Simulation summary

## NaPu2F9 (Cc)
r²SCAN+U results
Pu spin moment magnitude (with SOC): 3.42 μB
net spin magnetic moment including spin–orbit interaction: 7.69 μB per formula unit

## NiTeSe₄ (C2/m)
r²SCAN+rVV10 results
Ni spin moment magnitude (with SOC): 0.30 μB
net spin magnetic moment including spin–orbit interaction: 0.28 μB per formula unit

## FeNiIrZn (I4̄m2)
r²SCAN results
Fe spin moment magnitude (with SOC): 3.24 μB
Ni spin moment magnitude (with SOC): 0.69 μB
Ir spin moment magnitude (with SOC): 0.52 μB
net spin magnetic moment including spin–orbit interaction: 4.28 μB per formula unit

## CoRhZnSn (F4̄3m)
r²SCAN results
Co spin moment magnitude (with SOC): 1.38 μB

## Ni9PdPt2 (P4/mmm)
r²SCAN results
Ni spin moment magnitude (with SOC): 0.91 μB
Pd spin moment magnitude (with SOC): 0.30 μB
Pt spin moment magnitude (with SOC): 0.37 μB
net spin magnetic moment including spin–orbit interaction: 8.58 μB per formula unit

## Ti₂VPtN (P4/mmm)
r²SCAN results
V spin moment magnitude (with SOC): 1.23 μB

## Sr₂CrPt₃As₄ (P4̄m2)
r²SCAN results
Cr spin moment magnitude (with SOC): 3.42 μB

## OsBr3Cl (Cc)
r²SCAN+rVV10 results
Os spin moment magnitude (with SOC): 0.93 μB
Cl spin moment magnitude (with SOC): 0.15 μB

## HfNi₂Ir (P4/mmm)
r²SCAN results
Ni spin moment magnitude (with SOC): 0.27 μB
net spin magnetic moment including spin–orbit interaction: 0.49 μB per formula unit

## Rb₄IrO₄ (I4/m)
r²SCAN results
Ir spin moment magnitude (with SOC): 1.12 μB
O spin moment magnitude (with SOC): 0.27 μB

## Ac₆MnSi₂S₁₄ (P3)
r²SCAN+rVV10 results
Mn spin moment magnitude (with SOC): 4.38 μB
net spin magnetic moment including spin–orbit interaction: 5.00 μB per formula unit

## PaVSiO6 (P312)
r²SCAN results
V spin moment magnitude (with SOC): 1.44 μB

## Na₃CeI₄Br₂ (C2)
r²SCAN+U results
Ce spin moment magnitude (with SOC): 1.01 μB
net spin magnetic moment including spin–orbit interaction: 0.99 μB per formula unit

## CaPaV₂O₈ (I4̄m2)
r²SCAN results
Pa spin moment magnitude (with SOC): 0.21 μB
net spin magnetic moment including spin–orbit interaction: 0.95 μB per formula unit

## Ta₂Ni₃Ga (P6₃/mmc)
r²SCAN results
Ta spin moment magnitude (with SOC): 0.45 μB
Ni spin moment magnitude (with SOC): 0.45 μB
net spin magnetic moment including spin–orbit interaction: 2.50 μB per formula unit

## AuCu3-type PuPd₃
r²SCAN results
Pu spin moment magnitude (with SOC): 4.34 μB

## Rb₄PuF₁₀ (C2/m)
r²SCAN+U results
Pu spin moment magnitude (with SOC): 2.63 μB

## Zr₆VBi₂ (P6̄2m)
r²SCAN results
V spin moment magnitude (with SOC): 1.28 μB

## PuOBr₂ (Immm)
r²SCAN+rVV10 results
Pu spin moment magnitude (with SOC): 3.28 μB
net spin magnetic moment including spin–orbit interaction: 3.85 μB per formula unit

## FrFe(SeO₄)₂ (R3̄)
r²SCAN+U results
Fe spin moment magnitude (with SOC): 4.06 μB

## Pt2CrAl (P4/mmm)
r²SCAN results
Cr spin moment magnitude (with SOC): 3.41 μB

## KAc₂US₆ (R3)
r²SCAN+rVV10 results
U spin moment magnitude (with SOC): 1.08 μB
net spin magnetic moment including spin–orbit interaction: 0.93 μB per formula unit

## K₂TlCuF₆ (Fm3̄m)
r²SCAN results
Cu spin moment magnitude (with SOC): 0.73 μB

## TlIn₂PaSe₄ (P2/m)
r²SCAN+rVV10 results
Pa spin moment magnitude (with SOC): 0.57 μB
net spin magnetic moment including spin–orbit interaction: 0.72 μB per formula unit

## Gd2Cu(SO4)2(TeO3)2 (P-1)
r²SCAN+U results
Gd spin moment magnitude (with SOC): 6.84 μB
Cu spin moment magnitude (with SOC): 0.72 μB
net spin magnetic moment including spin–orbit interaction: 14.94 μB per formula unit

## Sr₂CrWO₆ (P2₁/c)
r²SCAN+U results
Cr spin moment magnitude (with SOC): 2.31 μB
W spin moment magnitude (with SOC): 0.39 μB
net spin magnetic moment including spin–orbit interaction: 2.03 μB per formula unit

## Ce2PtIn8 (P4/mmm)
r²SCAN results
Ce spin moment magnitude (with SOC): 0.96 μB

## Ba₂BiFeO₆ (Fm3̄m)
r²SCAN+U results
Fe spin moment magnitude (with SOC): 3.92 μB

## RaCeCuS₃ (Cmcm)
r²SCAN+rVV10 results
Ce spin moment magnitude (with SOC): 0.98 μB

## EuMnFeCmO₆ (F4̄3m)
r²SCAN+U results
Eu spin moment magnitude (with SOC): 6.56 μB
Mn spin moment magnitude (with SOC): 2.67 μB
Fe spin moment magnitude (with SOC): 3.79 μB
Cm-site μ_spin magnitude (incl. SO coupling): 6.53 μB
net spin magnetic moment including spin–orbit interaction: 7.88 μB per formula unit

## NiIrVS4 (Imma)
r²SCAN results
Ni spin moment magnitude (with SOC): 0.97 μB
V spin moment magnitude (with SOC): 1.57 μB
net spin magnetic moment including spin–orbit interaction: 0.36 μB per formula unit

## Ti₅Te (P6̄2m)
r²SCAN results
Ti spin moment magnitude (with SOC): 0.11 μB
net spin magnetic moment including spin–orbit interaction: 0.10 μB per formula unit